Computed values

Task: estimate the PBEsol result for K3TaO8 (I-42m) (+1.5% biaxial strain in the (001) plane, other dimensions held).
Answer: elastic strain energy 2.170 meV/atom and mean in-plane stress σ∥ (positive = tensile) 1.463 GPa

Q: What does PBE give for GeSiO4 (C2) (+1.2% uniaxial strain along [100])?
A: The maximum first-shell bond length around oxygen is 1.770 Å and the mean strain normal to the load axis is -0.202 %.

Task: estimate the PBEsol result for AlGa2YO6 (Cm).
Answer: electron effective mass 0.32 mₑ

Q: What does PBEsol give for Ru3WO8 (C2/m)?
A: The min. O–1NN distance is 1.927 Å and the maximum first-shell bond length around oxygen is 2.025 Å.

Q: What does PBE0@PBE give for cubic SnK2Br6 (Fm-3m) ((001)-plane biaxial strain: +0.8%)?
A: The calculated smallest valence-to-conduction band gap at the same k-point is 2.989 eV.

Task: estimate the PBE result for a 2D sheet of Ge2Al2S5.
Answer: ionization potential (IP) 5.41 eV

Task: estimate the HSE06 result for MgZnW2O6 (R3).
Answer: calculated VBM–CBM gap 0.00 eV

Q: What does LDA give for InLiO (P4/mmm) (at 5 GPa)?
A: The atomic volume is 12.1 A^3/atom.